one Mn atom on free-standing monolayer 1T-HfS2 with two S vacancies, one in each face and as close as they can be by RPBE on r²SCAN+rVV10 geometries (remark: not checked against measurements) -> penetration barrier through the sheet from the landing site 1.77 eV
lone rhodium atom on a free-standing one-layer 1H-WS$_2$ membrane with one vacant S column (two S atoms missing) by HSE06+rVV10 on r²SCAN+rVV10 geometries (remark: not checked against measurements) -> penetration barrier through the sheet from the landing site 3.43 eV
single Na atom on freestanding graphene with a divacancy reconstructed into three pentagons and three heptagons by RPBE on r²SCAN+rVV10 geometries (remark: not checked against measurements) -> penetration barrier through the sheet from the landing site 9.54 eV
single Mo adatom on a free-standing pristine 1T-PtSe$_2$ monolayer by HSE06+rVV10 on r²SCAN+rVV10 geometries (remark: not checked against measurements; a trap on the path costs more to leave) -> penetration barrier through the sheet from the landing site 0.10 eV
one palladium atom on an unsupported 1H-phase MoTe$_2$ monolayer with one tellurium vacancy on the upper side by r²SCAN+rVV10 (remark: not checked against measurements) -> penetration barrier from above, relative to the landing site 3.28 eV, permeation barrier through the sheet from the lower side, relative to the adsorption site where the atom lands 1.29 eV
Sb adatom on a free-standing 1H-WSe$_2$ monolayer with two neighbouring V_Se2 column vacancies, top and bottom Se missing in each by HSE06+rVV10 on r²SCAN+rVV10 geometries (remark: not checked against measurements; leaving the opening costs more) -> penetration barrier through the sheet from the landing site 1.25 eV
single hafnium adatom on suspended monolayer MoTe$_2$ (1H polytype) without defects by r²SCAN+rVV10 (remark: not checked against measurements; the top is a crossing of two electronic states; a trap on the path costs more to leave; assumes that the spin changes freely) -> penetration barrier through the sheet from the landing site 0.39 eV
one Al atom on suspended single-layer 1T-HfSe$_2$ with a closest-spaced pair of V_Se, one per face by RPBE on r²SCAN+rVV10 geometries (remark: not checked against measurements; the empty opening is metastable) -> penetration barrier through the sheet from the landing site 0.75 eV
single Co atom on free-standing monolayer 1H-WSe$_2$ with a V_WSe3 vacancy complex (one W and three neighbouring Se, cut from the upper face) by HSE06+rVV10 on r²SCAN+rVV10 geometries (remark: not checked against measurements; assumes that the spin changes freely; leaving the opening costs more) -> penetration barrier from above, relative to the landing site 0.06 eV, permeation barrier through the sheet from the lower side, relative to the adsorption site where the atom lands 0.13 eV
titanium adatom on freestanding polycrystalline-type graphene with a 21.8° tilt grain boundary of pentagon-heptagon (5-7) dislocations by RPBE on r²SCAN+rVV10 geometries (remark: not checked against measurements; assumes that the spin changes freely) -> penetration barrier through the sheet from the landing site 4.03 eV
one Na atom on free-standing monolayer h-BN with a 21.8° tilt boundary of pentagons and heptagons, with B-B bonds by RPBE on r²SCAN+rVV10 geometries (remark: not checked against measurements) -> penetration barrier from above, relative to the landing site 5.80 eV, permeation barrier through the sheet from the lower side, relative to the adsorption site where the atom lands 5.63 eV
single Zn adatom on a free-standing pristine 1T-SnS$_2$ monolayer by RPBE on r²SCAN+rVV10 geometries (remark: not checked against measurements; may not be converged) -> penetration barrier through the sheet from the landing site 3.25 eV
single Ta atom on unsupported 1H-phase WS$_2$ monolayer with one substitutional O at an upper-face S site by HSE06+rVV10 on r²SCAN+rVV10 geometries (remark: not checked against measurements; a trap on the path costs more to leave; from below, a trap on the path costs more to leave) -> penetration barrier from above, relative to the landing site 2.76 eV, permeation barrier through the sheet from the lower side, relative to the adsorption site where the atom lands 1.40 eV
one Re atom on free-standing pristine monolayer h-BN by rev-vdW-DF2 on r²SCAN+rVV10 geometries (remark: not checked against measurements; assumes that the spin changes freely) -> penetration barrier through the sheet from the landing site 4.31 eV
individual Ir atom on free-standing graphene with a pore-6 defect (six atoms of one ring removed), its 6 edge atoms each decorated with a single H by HSE06+rVV10 on r²SCAN+rVV10 geometries (remark: not checked against measurements; a trap on the path costs more to leave; leaving the opening costs more) -> penetration barrier through the sheet from the landing site 0.43 eV
single yttrium adatom on a suspended hexagonal SiO$_2$ bilayer without defects by HSE06+rVV10 on r²SCAN+rVV10 geometries (remark: not checked against measurements; the path didn't fully converge; a trap on the path costs more to leave) -> penetration barrier through the sheet from the landing site 1.29 eV
lone antimony atom on a free-standing one-layer 1H-NbS$_2$ membrane with one vacant S column (two S atoms missing) by RPBE on rev-vdW-DF2 geometries (remark: not checked against measurements) -> penetration barrier through the sheet from the landing site 1.49 eV
one Cd atom on free-standing graphene with a six-atom hole (one ring) whose 6 rim atoms are replaced by O by r²SCAN+rVV10 (remark: not checked against measurements) -> penetration barrier through the sheet from the landing site 0.63 eV
isolated Fe atom on free-standing monolayer octahedral (1T) PtSe$_2$ with one Pt site vacant by HSE06+rVV10 on r²SCAN+rVV10 geometries (remark: not checked against measurements; may not be converged; the atom pulls one of the sheet's from its place; leaving the opening costs more) -> penetration barrier from above, relative to the landing site 4.00 eV, permeation barrier through the sheet from the lower side, relative to the adsorption site where the atom lands 0.86 eV
one Hf atom on free-standing graphene with a divacancy whose 4 rim atoms are replaced by O by r²SCAN+rVV10 (remark: not checked against measurements; leaving the opening costs more) -> penetration barrier through the sheet from the landing site 1.50 eV
one K atom on free-standing monolayer 1H-MoS2 with O in place of one S of the upper face by rev-vdW-DF2 on r²SCAN+rVV10 geometries (remark: not checked against measurements) -> penetration barrier from above, relative to the landing site 9.96 eV, permeation barrier through the sheet from the lower side, relative to the adsorption site where the atom lands 9.51 eV
one Au atom on free-standing monolayer 1T-HfSe2 with one Se vacancy in the upper face by rev-vdW-DF2 on r²SCAN+rVV10 geometries (remark: not checked against measurements) -> penetration barrier from above, relative to the landing site 3.44 eV, permeation barrier through the sheet from the lower side, relative to the adsorption site where the atom lands 0.70 eV
single Ru atom on free-standing graphene with a V_C monovacancy, 4% biaxial tensile strain by r²SCAN+rVV10 (remark: not checked against measurements; leaving the opening costs more) -> penetration barrier through the sheet from the landing site 2.10 eV
single Pb adatom on a free-standing pristine 1T-HfSe$_2$ monolayer by r²SCAN+rVV10 (remark: not checked against measurements; may not be converged; assumes that the spin changes freely) -> penetration barrier through the sheet from the landing site 4.09 eV
one Cu atom on free-standing graphene with a single C vacancy, at 6% biaxial tension by RPBE on r²SCAN+rVV10 geometries (remark: not checked against measurements; leaving the opening costs more) -> penetration barrier through the sheet from the landing site 0.30 eV
one Ir atom on free-standing monolayer 1H-MoS2 with one S vacancy in the upper face, at 6% biaxial tension by RPBE on r²SCAN+rVV10 geometries (remark: not checked against measurements) -> penetration barrier from above, relative to the landing site 1.53 eV, permeation barrier through the sheet from the lower side, relative to the adsorption site where the atom lands 0.87 eV
Na adatom on a free-standing 1H-MoS$_2$ monolayer with a single top-side S vacancy, biaxially stretched by 4% by rev-vdW-DF2 on r²SCAN+rVV10 geometries (remark: not checked against measurements) -> penetration barrier from above, relative to the landing site 4.92 eV, permeation barrier through the sheet from the lower side, relative to the adsorption site where the atom lands 4.70 eV
single tungsten adatom on suspended monolayer WS$_2$ (1H polytype) without defects by HSE06+rVV10 on r²SCAN+rVV10 geometries (remark: not checked against measurements; a trap on the path costs more to leave; assumes that the spin changes freely) -> penetration barrier through the sheet from the landing site 2.18 eV
lone molybdenum atom on a free-standing one-layer 1H-TaS$_2$ membrane with one vacant S column (two S atoms missing) by r²SCAN+rVV10 on rev-vdW-DF2 geometries (remark: not checked against measurements; noisy, as this method makes the sheet falsely magnetic) -> penetration barrier through the sheet from the landing site 2.56 eV
one Ni atom on free-standing monolayer 1H-MoTe2 with one Te vacancy in the upper face by r²SCAN+rVV10 (remark: not checked against measurements) -> penetration barrier from above, relative to the landing site 0.76 eV, permeation barrier through the sheet from the lower side, relative to the adsorption site where the atom lands 0.19 eV
one Ru atom on free-standing pristine monolayer 1H-WSe2, at 6% biaxial tension by r²SCAN+rVV10 (remark: not checked against measurements; a trap on the path costs more to leave) -> penetration barrier through the sheet from the landing site 0.08 eV
lone hafnium atom on a free-standing one-layer 1H-WSe$_2$ membrane with one vacant Se column (two Se atoms missing) by RPBE on r²SCAN+rVV10 geometries (remark: not checked against measurements; leaving the opening costs more) -> penetration barrier through the sheet from the landing site 3.28 eV